crystal	symmetry	case	functional	near-Fermi-level density of states (DOS, window half-width ≈ 0.2 eV) [states/eV per atom]
CaIrSn	P-62m	(10-10) face, t_film = 6.2 Å	MS0	0.298